{"formula": "Ge3Sn3N8", "sg": "P-6", "xc": "GGA-PBE", "calculated energy gap [eV]": 0.56}
{"formula": "ordered Sc0.25In0.75N", "sg": "Pm-3m, No. 221", "case": "-3% biaxial strain in the (001) plane", "xc": "GGA-PBEsol", "calculated energy gap [eV]": 0.24}
{"formula": "wurtzite Si0.5Ge0.5", "xc": "HSEsol", "calculated energy gap [eV]": 0.95, "observed": "Si0.5Ge0.5 (alloy, amorphous): optical gap 1.45 eV (film, hydrogenated a-Si,Ge:H, about 50 at.% Ge, glow discharge, Tauc plot)"}
{"formula": "K3Sb2Cl9", "sg": "P321, No. 150", "case": "-1.5% biaxial strain in the (0001) plane", "xc": "HSE06@PBE", "calculated energy gap [eV]": 3.09}
{"formula": "BC8 C", "case": "-1.2% biaxial strain in the (110) plane", "xc": "r2SCAN meta-GGA", "calculated energy gap [eV]": 2.58, "observed": "unstrained C (diamond, Fd-3m): band gap 5.5 eV (bulk)"}
{"formula": "SnZnEu", "sg": "Immm, No. 71", "xc": "LDA (VWN)", "calculated energy gap [eV]": 0.00}
{"formula": "AlGa5N6", "sg": "P3m1, No. 156", "case": "+2.4% biaxial strain in the (0001) plane, other dimensions held", "xc": "r2SCAN meta-GGA", "calculated energy gap [eV]": 2.44}
{"formula": "Ga3P2As", "sg": "P3m1", "xc": "GGA-PBE", "calculated energy gap [eV]": 1.25}